First-principles data

| Crystal | System | Method | Remark | Result |
|---|---|---|---|---|
| OH-covered m-HfO₂(001) with 7.6 nm⁻² bridge-bonded OH, after one-for-one F-for-OH exchange of 5.7 OH nm⁻² | reaction OH(surface) + 1/2 F2(g) → F(surface) + 1/2 O2(g) + 1/2 H2(g), cell area 1.05 nm² | HSE06//r2SCAN+rVV10 | not checked against measurements | coverage-averaged reaction energy, 0 → this coverage -0.70 eV |
| AlN(10-10) (initially clean) + 1.1 HF(ads) per nm² | reaction HF(g) → HF(surface, split or whole), cell area 0.93 nm² | r2SCAN+rVV10 | not checked against measurements | coverage-averaged reaction energy, 0 → this coverage -3.68 eV |
| β-Si₃N₄(0001) with 6.0 NH₂ and 6.0 NH per nm², after Cl-for-NH₂ exchange at 2.0 per nm² | reaction NH2(surface) + HCl(g) → Cl(surface) + NH3(g), cell area 1.50 nm² | r2SCAN+rVV10 | not checked against measurements | coverage-averaged reaction energy, 0 → this coverage -0.48 eV; mean reaction energy between 0.7 nm⁻² and this coverage -0.49 eV |
| initially bare TiN(100), after adsorbing 2.8 Br per nm² | reaction Br(g) → Br(surface), 0.71 nm² cell | RPBE//r2SCAN+rVV10 | not checked against measurements | coverage-averaged reaction energy, 0 → this coverage -2.90 eV |
| clean p(2×2)-reconstructed Ge(100) surface with asymmetric (buckled) dimers after uptake of 3.1 O atoms/nm² | reaction O(g) → O(surface), cell area 1.28 nm² | HSE06//r2SCAN+rVV10 | r2SCAN+rVV10 missed its lab check on metals; a rebuilt layer, which a real surface needn't reach | coverage-averaged reaction energy, 0 → this coverage -5.15 eV |
| silanol-terminated alpha-cristobalite SiO₂ (101) surface (4.9 single OH/nm²) after a HCl uptake of 0.6 molecules/nm² | reaction HCl(g) → HCl(surface, split or whole), cell area 1.63 nm² | HSE06//r2SCAN+rVV10 | not checked against measurements | coverage-averaged reaction energy, 0 → this coverage -0.36 eV |
| initially bare Cu(110), after adsorbing 16.7 O per nm² | reaction H2O(g) → O(surface) + H2(g), 0.72 nm² cell | RPBE//r2SCAN+rVV10 | r2SCAN+rVV10 missed its lab check; a rebuilt layer, which a real surface needn't reach; r2SCAN+rVV10's magnetism here may be an artefact | coverage-averaged reaction energy, 0 → this coverage 1.36 eV |
| Ir(111) + 3.9 F/nm² (adsorbed on the bare surface) | reaction F(g) → F(surface), cell area 0.76 nm² | rev-vdW-DF2//r2SCAN+rVV10 | r2SCAN+rVV10 missed its lab check | coverage-averaged reaction energy, 0 → this coverage -3.62 eV |